C12H14O16Zn3 in P-1
functional: r2SCAN+rVV10
monolayer thickness between outermost atomic centers: 7.56 Å
interlayer spacing in the crystal: 6.87 Å
shortest interlayer contact distance d_min: 2.27 Å

C12H8CdN10S2 in Aea2
functional: r2SCAN+rVV10
monolayer thickness between outermost atomic centers: 10.82 Å
interlayer spacing in the crystal: 9.38 Å
shortest interlayer contact distance d_min: 2.56 Å

Bi3PoCl7 in P3m1
functional: r2SCAN+rVV10
monolayer thickness between outermost atomic centers: 3.72 Å
monolayer strain on release from the crystal: 0.6 %
interlayer spacing in the crystal: 6.29 Å
shortest interlayer contact distance d_min: 3.63 Å

rhombohedral NbS2 (niobium(IV) sulfide) in R-3m, rhombohedral
functional: r2SCAN+rVV10
monolayer thickness between outermost atomic centers: 3.05 Å
monolayer strain on release from the crystal: 0.2 %
interlayer spacing in the crystal: 6.49 Å
shortest interlayer contact distance d_min: 3.43 Å

CeHBrCl in P63mc
functional: r2SCAN+rVV10
monolayer thickness between outermost atomic centers: 3.72 Å
monolayer strain on release from the crystal: 0.0 %
interlayer spacing in the crystal: 6.70 Å
shortest interlayer contact distance d_min: 3.78 Å

rhombohedral HfHSBr in R3m, rhombohedral
functional: r2SCAN+rVV10
monolayer thickness between outermost atomic centers: 3.51 Å
monolayer strain on release from the crystal: 0.0 %
interlayer spacing in the crystal: 6.61 Å
shortest interlayer contact distance d_min: 3.72 Å

NiPdS4 in C2/c
functional: r2SCAN+rVV10
monolayer thickness between outermost atomic centers: 1.38 Å
interlayer spacing in the crystal: 3.63 Å
shortest interlayer contact distance d_min: 3.18 Å

orthorhombic TeO2 (tellurium(IV) oxide) in Pbca, orthorhombic
functional: r2SCAN+rVV10
monolayer thickness between outermost atomic centers: 3.97 Å
interlayer spacing in the crystal: 6.08 Å
shortest interlayer contact distance d_min: 3.12 Å

orthorhombic C7H7BF3KO in Pca21, orthorhombic
functional: r2SCAN+rVV10
monolayer thickness between outermost atomic centers: 17.15 Å
monolayer strain on release from the crystal: 0.0 %
interlayer spacing in the crystal: 16.91 Å
shortest interlayer contact distance d_min: 2.41 Å

monoclinic AuSiTe in C2/m, monoclinic
functional: r2SCAN+rVV10
monolayer thickness between outermost atomic centers: 5.69 Å
interlayer spacing in the crystal: 7.86 Å
shortest interlayer contact distance d_min: 3.74 Å

orthorhombic GePSe in Pnna, orthorhombic
functional: r2SCAN+rVV10
monolayer thickness between outermost atomic centers: 3.51 Å
interlayer spacing in the crystal: 5.97 Å
shortest interlayer contact distance d_min: 3.56 Å

rhombohedral NiCo3Te8 (nickel cobalt telluride) in R-3m, rhombohedral
functional: r2SCAN+rVV10
monolayer thickness between outermost atomic centers: 2.93 Å
monolayer strain on release from the crystal: -2.5 %
interlayer spacing in the crystal: 5.94 Å
shortest interlayer contact distance d_min: 3.86 Å

hexagonal Ba2RhZn intermetallic in P63/mmc, hexagonal
functional: r2SCAN+rVV10
monolayer thickness between outermost atomic centers: 4.10 Å
monolayer strain on release from the crystal: 0.6 %
interlayer spacing in the crystal: 8.50 Å
shortest interlayer contact distance d_min: 5.02 Å

monoclinic HfZrSe6 (hafnium zirconium selenide) in Pm, monoclinic
functional: r2SCAN+rVV10
monolayer thickness between outermost atomic centers: 6.18 Å
interlayer spacing in the crystal: 9.40 Å
shortest interlayer contact distance d_min: 3.88 Å

TiSnTe4 in P2/m
functional: r2SCAN+rVV10
monolayer thickness between outermost atomic centers: 3.46 Å
interlayer spacing in the crystal: 6.54 Å
shortest interlayer contact distance d_min: 3.66 Å

monoclinic Sn3WO6 (tin tungsten oxide) in C2/c, monoclinic
functional: r2SCAN+rVV10
monolayer thickness between outermost atomic centers: 5.59 Å
interlayer spacing in the crystal: 6.37 Å
shortest interlayer contact distance d_min: 2.72 Å

orthorhombic CaBi2O(BO3)2 in Pnma, orthorhombic
functional: r2SCAN+rVV10
monolayer thickness between outermost atomic centers: 3.91 Å
interlayer spacing in the crystal: 6.23 Å
shortest interlayer contact distance d_min: 2.86 Å

CrSe2 in P-3m1
functional: r2SCAN+rVV10
monolayer thickness between outermost atomic centers: 3.02 Å
monolayer strain on release from the crystal: -2.5 %
interlayer spacing in the crystal: 5.67 Å
shortest interlayer contact distance d_min: 3.46 Å

monoclinic CrHfSe4 (chromium hafnium selenide) in P2/m, monoclinic
functional: r2SCAN+rVV10
monolayer thickness between outermost atomic centers: 3.20 Å
interlayer spacing in the crystal: 5.98 Å
shortest interlayer contact distance d_min: 3.55 Å

monoclinic AlSe (aluminium monoselenide) in C2/m, monoclinic
functional: r2SCAN+rVV10
monolayer thickness between outermost atomic centers: 5.47 Å
interlayer spacing in the crystal: 7.25 Å
shortest interlayer contact distance d_min: 3.79 Å

Pd3V2S8 in P-3m1
functional: r2SCAN+rVV10
monolayer thickness between outermost atomic centers: 8.09 Å
monolayer strain on release from the crystal: -2.2 %
interlayer spacing in the crystal: 6.35 Å
shortest interlayer contact distance d_min: 3.13 Å

tetragonal GeF4 (tetrafluorogermane) in I4/mmm, tetragonal
functional: r2SCAN+rVV10
monolayer thickness between outermost atomic centers: 3.38 Å
monolayer strain on release from the crystal: 0.0 %
interlayer spacing in the crystal: 3.93 Å
shortest interlayer contact distance d_min: 2.71 Å

monoclinic HfTiS4 (hafnium titanium sulfide) in C2/m, monoclinic
functional: r2SCAN+rVV10
monolayer thickness between outermost atomic centers: 2.88 Å
monolayer strain on release from the crystal: 0.0 %
interlayer spacing in the crystal: 5.81 Å
shortest interlayer contact distance d_min: 3.54 Å

C2H8CaO6P2 in C2/c
functional: r2SCAN+rVV10
monolayer thickness between outermost atomic centers: 8.57 Å
monolayer strain on release from the crystal: 0.0 %
interlayer spacing in the crystal: 9.45 Å
shortest interlayer contact distance d_min: 2.30 Å

rhombohedral BaSrPtZn intermetallic in R3m, rhombohedral
functional: r2SCAN+rVV10
monolayer thickness between outermost atomic centers: 3.99 Å
monolayer strain on release from the crystal: 0.4 %
interlayer spacing in the crystal: 8.07 Å
shortest interlayer contact distance d_min: 4.74 Å

trigonal InGaGeF6 in P3m1, trigonal
functional: r2SCAN+rVV10
monolayer thickness between outermost atomic centers: 3.70 Å
monolayer strain on release from the crystal: -0.5 %
interlayer spacing in the crystal: 5.48 Å
shortest interlayer contact distance d_min: 3.25 Å

tetragonal SrBiS2F in P4/nmm, tetragonal
functional: r2SCAN+rVV10
monolayer thickness between outermost atomic centers: 10.66 Å
monolayer strain on release from the crystal: -0.2 %
interlayer spacing in the crystal: 13.91 Å
shortest interlayer contact distance d_min: 3.37 Å

orthorhombic InAlS3 (indium aluminum sulfide) in Cmc21, orthorhombic
functional: r2SCAN+rVV10
monolayer thickness between outermost atomic centers: 6.62 Å
interlayer spacing in the crystal: 9.06 Å
shortest interlayer contact distance d_min: 3.71 Å

LiHgI3 in Cmc21
functional: r2SCAN+rVV10
monolayer thickness between outermost atomic centers: 8.24 Å
interlayer spacing in the crystal: 10.96 Å
shortest interlayer contact distance d_min: 4.22 Å

MoTe2 in C2/m
functional: r2SCAN+rVV10
monolayer thickness between outermost atomic centers: 4.10 Å
interlayer spacing in the crystal: 7.15 Å
shortest interlayer contact distance d_min: 4.04 Å

PdCl2 in P21/c
functional: r2SCAN+rVV10
monolayer thickness between outermost atomic centers: 2.74 Å
interlayer spacing in the crystal: 5.26 Å
shortest interlayer contact distance d_min: 3.53 Å

monoclinic ZnBrF in P21/c, monoclinic
functional: r2SCAN+rVV10
monolayer thickness between outermost atomic centers: 5.17 Å
interlayer spacing in the crystal: 7.88 Å
shortest interlayer contact distance d_min: 3.75 Å